DFT results

According to r²SCAN, a Ga atom (bonded to 4 O; 3.34 Å from the defect) at an O vacancy holding one H (charge -1; as H on metal; the missing O was bonded to 1 In, 1 Ga and 2 Zn; nearest metals Ga at 2.0 Å, In at 2.1 Å, Zn at 2.3 Å, Zn at 2.4 Å and In at 3.6 Å) in InGaZnO4 in the amorphous phase (remark: such values missed their lab check; a learned potential made the glass; it may ionize in a larger cell; metals trap two of the electrons, and in HSE06 such forms are almost never as stable as charge +1) has a C_Q (e²qQ/h) of ⁷¹Ga of -17.2 MHz and a quadrupolar asymmetry of 0.52.